Simulation summary

zero-bias junction of FE ZrO2(001) (Pca2_1) with Zr-terminated ZrN(111) on both sides, 8-cation-layer film, NaCl-type ZrN coherently strained to it, single domain, atomically abrupt interfaces, cubic fluorite as the polarization reference by RPBE on r2SCAN+rVV10 geometries (remark: the same calculation in HSE06 missed its lab check; the electrode is strained by up to 6.2%; a band edge is near the Fermi level in r2SCAN+rVV10, so carriers may spill into the film; electrons in the film probably pin an interface's barrier) -> electron injection barrier at the electrode from which the polarization points away 0.67 eV, electron injection barrier at the electrode to which the polarization points 0.13 eV
a shorted capacitor of polar (Pca21) Hf0.5Zr0.5O2 (001) between W(110) electrodes, 8 cation planes thick, ordered alloy, bcc W strained to fit the film, abrupt single-domain model, polarization counted from cubic fluorite, with Zr in place of all the outermost cations at its top interface, polarized away from the top interface by PBEsol with a finer k-mesh on r2SCAN+rVV10 geometries (remark: the same calculation in HSE06 missed its lab check) -> electron injection barrier at the electrode from which the polarization points away 1.37 eV, electron injection barrier at the electrode to which the polarization points 1.77 eV, Φ_p (P pointing away from the interface) 2.68 eV, φ_Bp at the interface where P points from the film into the electrode 2.28 eV
a shorted capacitor of polar (Pca21) Hf0.5Zr0.5O2 (001) between Ti-ended TiN(111) electrodes, 8 cation planes thick, ordered alloy, rock-salt TiN strained to fit the film, abrupt single-domain model, polarization counted from cubic fluorite, with 1/2 O removed and 1/2 N added for each outermost cation at its top interface, polarized toward the top interface by TASK on r2SCAN+rVV10 geometries (remark: the same calculation in HSE06 missed its lab check; the film became distorted at an interface) -> electron injection barrier at the electrode from which the polarization points away 1.22 eV, electron injection barrier at the electrode to which the polarization points 0.75 eV, Φ_p (P pointing away from the interface) 4.11 eV, φ_Bp at the interface where P points from the film into the electrode 4.58 eV
short-circuited Mo(110)/Pca2_1-Hf0.5Zr0.5O2(001)/Mo(110) heterostructure, 8 cation planes thick, ordered alloy, bcc Mo strained to fit the film, abrupt single-domain model, polarization counted from cubic fluorite, with Hf in place of all the outermost cations at its top interface, polarized toward the top interface by PBEsol with a finer k-mesh on r2SCAN+rVV10 geometries (remark: the same calculation in HSE06 missed its lab check) -> electron injection barrier at the electrode from which the polarization points away 1.34 eV, electron injection barrier at the electrode to which the polarization points 1.31 eV, Φ_p (P pointing away from the interface) 2.70 eV, φ_Bp at the interface where P points from the film into the electrode 2.73 eV
MFM capacitor of tetragonal (P4mm) PbTiO3 (001) with its Co-terminated CoAl(001) top and bottom electrodes shorted, 16 cation planes thick, ending in TiO2 below and PbO above, CsCl-type CoAl strained to fit the film, abrupt single-domain model, polarized toward the top interface by RPBE on r2SCAN+rVV10 geometries (remark: the same calculation in HSE06 missed its lab check; carriers spilled into the film in r2SCAN+rVV10, so barriers and fields reflect a pinned band edge, not the interface) -> electron injection barrier at the electrode from which the polarization points away 0.71 eV, electron injection barrier at the electrode to which the polarization points -0.21 eV, Φ_p (P pointing away from the interface) 1.02 eV, φ_Bp at the interface where P points from the film into the electrode 1.94 eV
zero-bias junction of FE Hf0.5Zr0.5O2(001) (Pca2_1) with Mo-terminated MoN(0001) on both sides, idealized single-domain stack with sharp interfaces, ordered alloy film of 8 cation planes, its in-plane lattice imposed on MoN (NiAs prototype), polarization taken as the change from cubic fluorite by RPBE on r2SCAN+rVV10 geometries (remark: the same calculation in HSE06 missed its lab check; the electrode is strained by up to 8.1%) -> electron injection barrier at the electrode from which the polarization points away 1.11 eV, electron injection barrier at the electrode to which the polarization points 2.03 eV, Φ_p (P pointing away from the interface) 3.06 eV, φ_Bp at the interface where P points from the film into the electrode 2.13 eV
ZrO2(001) thin-film capacitor (polar Pca21 phase, NiO2-terminated LaNiO3(001) electrodes, short-circuited), t = 8 cation planes, cubic perovskite LaNiO3 electrode adopting the film lattice, abrupt interfaces, monodomain, P counted from cubic fluorite by r2SCAN+rVV10 (remark: the same calculation in HSE06 missed its lab check; the electrode is strained by up to 5.7%; an electrode reconstructed; sensitive to spin; carriers spilled into the film in r2SCAN+rVV10, so barriers and fields reflect a pinned band edge, not the interface) -> electron injection barrier at the electrode from which the polarization points away 4.34 eV, electron injection barrier at the electrode to which the polarization points 4.20 eV, Φ_p (P pointing away from the interface) 0.08 eV, φ_Bp at the interface where P points from the film into the electrode 0.23 eV
a shorted capacitor of tetragonal (P42/nmc) ZrO2 (100) between Pt(110) electrodes, 8 cation planes thick, clamped to the polar phase's lattice, pseudocubic indices, fourfold axis in the plane along the polar phase's long axis, fcc Pt strained to fit the film, abrupt single-domain model by LDA on r2SCAN+rVV10 geometries (remark: the same calculation in HSE06 missed its lab check; the electrode is strained by up to 5.3%; an electrode reconstructed) -> two-interface average electron barrier Φ_e 1.60 eV, two-interface average hole barrier Φ_h 2.37 eV
zero-bias junction of FE Hf0.5Zr0.5O2(001) (Pca2_1) with N-terminated VN(111) on both sides, 8 cation monolayers, chemically ordered, rocksalt VN epitaxially strained to the ferroelectric, atomically sharp interfaces, monodomain, P referenced to the Fm-3m fluorite phase by RPBE on r2SCAN+rVV10 geometries (remark: the same calculation in HSE06 missed its lab check; an electrode reconstructed; sensitive to spin) -> electron injection barrier at the electrode to which the polarization points 3.03 eV, φ_Bp at the interface where P points from the film into the electrode 1.19 eV
Pca2_1 Hf0.5Zr0.5O2(001) ferroelectric capacitor with RuAl(110) top and bottom electrodes in short circuit, 8 cation planes, ordered alloy, strained CsCl-type RuAl (film lattice), abrupt monodomain, P vs cubic fluorite, +1/2 O per outermost cation at the top interface, P toward the top interface by TASK on r2SCAN+rVV10 geometries (remark: the same calculation in HSE06 missed its lab check) -> electron injection barrier at the electrode from which the polarization points away 1.94 eV, electron injection barrier at the electrode to which the polarization points 1.96 eV, Φ_p (P pointing away from the interface) 3.39 eV, φ_Bp at the interface where P points from the film into the electrode 3.38 eV
slab of Pca2_1 Hf0.5Zr0.5O2(111) in contact on both sides with the (111) surface of short-circuited platinum electrodes, 6 cation planes thick, ordered alloy, fcc Pt strained to fit the film, abrupt single-domain model, polarization counted from cubic fluorite, with 1/2 O removed for each outermost cation at its top interface, polarized toward the top interface by HSE06 band edges on the r2SCAN+rVV10 line-up (remark: this method missed its lab check; an electrode reconstructed) -> electron injection barrier at the electrode from which the polarization points away 2.82 eV, electron injection barrier at the electrode to which the polarization points 2.59 eV, Φ_p (P pointing away from the interface) 2.93 eV, φ_Bp at the interface where P points from the film into the electrode 3.16 eV
wurtzite Zn0.67Mg0.33O(0001) sandwiched between short-circuited Mo-terminated MoN(0001) electrodes, 8 cation planes thick, ordered alloy with zigzag chains of the rarer cation, NiAs-type MoN strained to fit the film, single domain by PBEsol on r2SCAN+rVV10 geometries (remark: the same calculation in HSE06 missed its lab check; an interface reacted; carriers spilled into the film in r2SCAN+rVV10, so barriers and fields reflect a pinned band edge, not the interface) -> electron injection barrier at the electrode from which the polarization points away -0.54 eV, electron injection barrier at the electrode to which the polarization points -0.92 eV, Φ_p (P pointing away from the interface) 2.17 eV, φ_Bp at the interface where P points from the film into the electrode 2.55 eV
short-circuited W(110)/Pca2_1-ZrO2(001)/W(110) heterostructure, ferroelectric thickness 10 cation layers, mismatch strain applied to the bcc W metal, abrupt junctions, one domain, P referred to centrosymmetric cubic fluorite by r2SCAN+rVV10 (remark: the same calculation in HSE06 missed its lab check) -> electron injection barrier at the electrode from which the polarization points away 1.61 eV, electron injection barrier at the electrode to which the polarization points 1.91 eV, Φ_p (P pointing away from the interface) 2.79 eV, φ_Bp at the interface where P points from the film into the electrode 2.50 eV
a shorted capacitor of polar (Pca21) Hf0.5Zr0.5O2 (001) between Si-ended WSi2(001) electrodes, 8 cation planes thick, ordered alloy, tetragonal WSi2 strained to fit the film, abrupt single-domain model, polarization counted from cubic fluorite by PBEsol on r2SCAN+rVV10 geometries (remark: the same calculation in HSE06 missed its lab check) -> electron injection barrier at the electrode to which the polarization points 2.03 eV
a shorted capacitor of tetragonal (P4mm) PbZr0.5Ti0.5O3 (001) between Ir-ended IrAl(001) electrodes, 16 cation planes thick, ending in (Zr,Ti)O2 below and PbO above, ordered alloy, CsCl-type IrAl strained to fit the film, abrupt single-domain model, polarized toward the top interface by r2SCAN+rVV10 (remark: the same calculation in HSE06 missed its lab check; the electrode is strained by up to 5.7%; sensitive to the k-mesh) -> electron injection barrier at the electrode from which the polarization points away 1.30 eV, electron injection barrier at the electrode to which the polarization points 1.22 eV, Φ_p (P pointing away from the interface) 1.50 eV, φ_Bp at the interface where P points from the film into the electrode 1.58 eV
zero-bias junction of FE Hf0.5Zr0.5O2(001) (Pca2_1) with O-terminated RuO2(100) on both sides, 8 cation planes thick, ordered alloy, rutile RuO2 strained to fit the film, abrupt single-domain model, polarization counted from cubic fluorite, with 1 O added for each outermost cation at its top interface, polarized toward the top interface by r2SCAN+rVV10 (remark: the same calculation in HSE06 missed its lab check; carriers spilled into the film in r2SCAN+rVV10, so barriers and fields reflect a pinned band edge, not the interface) -> electron injection barrier at the electrode from which the polarization points away 3.66 eV, electron injection barrier at the electrode to which the polarization points 5.16 eV, Φ_p (P pointing away from the interface) 1.01 eV, φ_Bp at the interface where P points from the film into the electrode -0.49 eV
shorted capacitor of tetragonal (P4mm) BaTiO3 (001) between Ru(0001) electrodes, 11 cation planes thick, ending in TiO2, hcp Ru strained to fit the film, abrupt single-domain model by TASK on r2SCAN+rVV10 geometries (remark: the same calculation in HSE06 missed its lab check; carriers spilled into the film in r2SCAN+rVV10, so barriers and fields reflect a pinned band edge, not the interface) -> electron injection barrier at the electrode from which the polarization points away 0.10 eV, electron injection barrier at the electrode to which the polarization points -0.27 eV, Φ_p (P pointing away from the interface) 2.49 eV, φ_Bp at the interface where P points from the film into the electrode 2.87 eV
wurtzite Ga0.67Sc0.33N(0001) capacitor with short-circuited Cu(111) electrodes, t_FE = 8 cation layers, ordered alloy (minority-cation zigzag chains), Cu (fcc) strained to the FE, abrupt interfaces, single domain by RPBE on r2SCAN+rVV10 geometries (remark: the same calculation in HSE06 missed its lab check) -> electron injection barrier at the electrode from which the polarization points away 1.64 eV, electron injection barrier at the electrode to which the polarization points 1.66 eV, Φ_p (P pointing away from the interface) 1.54 eV, φ_Bp at the interface where P points from the film into the electrode 1.52 eV
wurtzite Al0.67Sc0.33N(0001) capacitor with short-circuited Pt(111) electrodes, 8 cation planes, zigzag-chain alloy, strained fcc platinum electrodes, atomically sharp interfaces, single domain, 1 ML Hf substituting all outermost film cations at the top interface, polarization pointing away from the top electrode by TASK on r2SCAN+rVV10 geometries (remark: the same calculation in HSE06 missed its lab check) -> electron injection barrier at the electrode from which the polarization points away 3.11 eV, electron injection barrier at the electrode to which the polarization points 2.44 eV, Φ_p (P pointing away from the interface) 0.53 eV, φ_Bp at the interface where P points from the film into the electrode 1.20 eV
a shorted capacitor of polar (Pca21) HfO2 (001) between N-ended WN(0001) electrodes, 8 cation planes thick, NiAs-type WN strained to fit the film, abrupt single-domain model, polarization counted from cubic fluorite by PBEsol with a finer k-mesh on r2SCAN+rVV10 geometries (remark: the same calculation in HSE06 missed its lab check; the electrode is strained by up to 6.7%; an electrode reconstructed) -> electron injection barrier at the electrode from which the polarization points away 1.49 eV, φ_Bp at the interface where P points from the film into the electrode 0.06 eV
short-circuited Ru(0001)/Pca2_1-ZrO2(111)/Ru(0001) heterostructure, 6 cation planes thick, hcp Ru strained to fit the film, abrupt single-domain model, polarization counted from cubic fluorite, with 1/2 O added for each outermost cation at its top interface, polarized away from the top interface by PBEsol on r2SCAN+rVV10 geometries (remark: the same calculation in HSE06 missed its lab check) -> electron injection barrier at the electrode from which the polarization points away 1.80 eV, electron injection barrier at the electrode to which the polarization points 1.62 eV, Φ_p (P pointing away from the interface) 2.01 eV, φ_Bp at the interface where P points from the film into the electrode 2.19 eV
short-circuited W(110)/Pca2_1-HfO2(001)/W(110) heterostructure, 8 cation planes thick, bcc W strained to fit the film, abrupt single-domain model, polarization counted from cubic fluorite, with 1/2 O added and 1/2 H added for each outermost cation at its top interface, polarized toward the top interface by r2SCAN+rVV10 (remark: the same calculation in HSE06 missed its lab check) -> electron injection barrier at the electrode from which the polarization points away 1.81 eV, electron injection barrier at the electrode to which the polarization points 2.07 eV, Φ_p (P pointing away from the interface) 3.16 eV, φ_Bp at the interface where P points from the film into the electrode 2.89 eV
tetragonal (P4mm) PbTiO3(001) sandwiched between short-circuited Ag(001) electrodes, 16 cation planes, TiO2/PbO terminated (bottom/top), fcc Ag electrodes strained to the film, abrupt monodomain model, P pointing toward the top interface by PBEsol on r2SCAN+rVV10 geometries (remark: the same calculation in HSE06 missed its lab check; the electrode is strained by up to 5.0%; sensitive to the k-mesh; a band edge is near the Fermi level in r2SCAN+rVV10, so carriers may spill into the film) -> electron injection barrier at the electrode from which the polarization points away 0.95 eV, electron injection barrier at the electrode to which the polarization points 0.10 eV, Φ_p (P pointing away from the interface) 0.71 eV, φ_Bp at the interface where P points from the film into the electrode 1.55 eV
wurtzite AlN(0001) capacitor with short-circuited Ni(001) electrodes, 8-cation-layer film, fcc Ni electrodes strained to the film's lattice, monodomain, sharp interfaces by LDA on r2SCAN+rVV10 geometries (remark: the same calculation in HSE06 missed its lab check; the electrode is strained by up to 5.8%) -> electron injection barrier at the electrode from which the polarization points away 2.65 eV, electron injection barrier at the electrode to which the polarization points 2.73 eV, Φ_p (P pointing away from the interface) 1.67 eV, φ_Bp at the interface where P points from the film into the electrode 1.59 eV